First-principles data

- gas-phase oxidative addition Ru(cod)(CO)2 + H2O → RuH(cod)(OH)(CO)2, cod: 1,5-cyclooctadiene: ωB97X-D3(BJ) q$_{Hirshfeld}$(Ru) in the first reactant 0.24 e, R_O–H (reacting bond in reactant 2) 0.96 Å, O–H Mayer bond order in the second reactant (reacting bond) 1.00, O Hirshfeld charge (reactant 2) -0.33 e
- gas-phase reaction Ru(acac)2(CO) + SiH3NHSiH3 → RuH(N(SiH3)2)(acac)2(CO), second reactant: a molecular model of an imide bridge; surface modeled: silicon nitride; acac: acetylacetonate: ωB97X-D3(BJ) q$_{Hirshfeld}$(Ru) in the first reactant 0.49 e, R_H–N (reacting bond in reactant 2) 1.01 Å, H–N Mayer bond order in the second reactant (reacting bond) 0.91
- oxidative addition reaction Ru(C$_6$H$_6$) + GeH$_4$ → RuH(C$_6$H$_6$)(GeH$_3$) in the gas phase: ωB97X-V q$_{Hirshfeld}$(Ru) in the first reactant 0.20 e